[DFT-HSE06] rhombohedral intermetallic TaW7 in #166, neutral interstitial boron atom, 32-atom cell, W-rich (remark: doubtful: it includes the strain energy of another functional's geometry): defect formation energy = 1.93 eV